DFT results

[MACE-MPA-0 (machine-learned potential)] YMnPb [P63/mmc]: formation energy per atom = -0.15 eV atom⁻¹
[HSE] rhombohedral Ga2MgSr [R3m, no. 160] (remark: doubtful: it includes the strain energy of another functional's geometry): formation energy per atom = -0.25 eV atom⁻¹
[r2SCAN+SOC] rhombohedral Cd4MgS4Se [R3m, no. 160] (remark: doubtful: it includes the strain energy of another functional's geometry): formation energy per atom = -0.97 eV atom⁻¹
[HSE06+D3(BJ)] monoclinic InS3Si [C2/m, no. 12]: formation energy per atom = -0.75 eV atom⁻¹
[AM05] orthorhombic AlCuNi [Amm2, no. 38]: formation energy per atom = -0.14 eV atom⁻¹
[LDA] trigonal AuPdSn2 [P-3m1, no. 164]: formation energy per atom = -0.42 eV atom⁻¹
[GGA-PBEsol] tetragonal Al2GaInSb4 [I-4, no. 82]: formation energy per atom = -0.10 eV atom⁻¹
[r²SCAN] hexagonal Cu4Si2Ti3 [P-62m, no. 189]: formation energy per atom = -0.45 eV atom⁻¹
[GGA-PBEsol] trigonal Bi2Mn2Sr [P-3m1, no. 164] (remark: not the ground state): formation energy per atom = 0.10 eV atom⁻¹
[SCAN+rVV10] NiAs-type ScTe [P6_3/mmc, no. 194]: formation energy per atom = -1.29 eV atom⁻¹
[optB88-vdW] monoclinic AgLu2OP2 [C2/m, no. 12] (remark: doubtful: it includes the strain energy of another functional's geometry): formation energy per atom = -1.68 eV atom⁻¹
[r²SCAN] trigonal Cd2MgS4Zn [P3m1, no. 156]: formation energy per atom = -1.06 eV atom⁻¹